Calculated properties

formula & symmetry & case & theory & computed band gap [eV] & measured \\
\hline
Ti$_2$SnS$_5$Se & P3m1 & - & HSE12s+SOC & 0.3 & - \\
PtPd$_5$ & P-6m2 & - & HISS & 0.0 & - \\
Y$_2$Cu$_3$Al & Cm & - & AM05 & 0.0 & - \\
Cd2HgZnTe3S & Pmm2 & - & DD-r2SCANH & 1.1 & - \\
Zn2SeTe & Pmn21 & - & MN12-SX & 1.9 & ZnSe0.5Te0.5 (alloy, F-43m): band gap = 2.12 eV \\
MgCd2SSe2 & Immm & - & HSE06 & 1.1 & - \\
Au$_2$CdGeSe$_2$S$_2$ & P1 & - & HSE06 & 2.4 & - \\
Ga3AlN3As & P3m1 & +2.4% shear strain between [1-100] and [11-20] & HSE06 & 0.0 & - \\